Compound	Method	Adsorbate net charge from Bader charge analysis [e]	ΔWF on adsorption, 1.58 nm² per adsorbate [eV]	ω_max of the adsorbate (harmonic) [cm⁻¹]
cyclo[CH2CH2CH2CH2CH] adsorbed on the Si-terminated (011) surface of MnP-type RhSi (b < a < c)	rev-vdW-DF2	-0.61	-0.23	2988